Calculated properties

HSE06 gives Li2BaCrO4 (I-42m) (on the lattice of Li2SrCrO4) a magnetic moment of 0.25 μB/atom.

r²SCAN predicts that rhombohedral F6ReSn (R-3, no. 148) has a magnetic moment of 0.38 μB/atom.

PBEsol predicts that tetragonal F5NiRb2 (P4/mmm, no. 123) (spins antiparallel between neighbouring (110) planes) has a magnetic moment of 0.00 μB/atom.

HSE06 predicts that tetragonal Ca2Co7LuP3 (I-4m2, no. 119) (remark: doubtful: the cell isn't fully relaxed) has a magnetic moment of 0.85 μB/atom.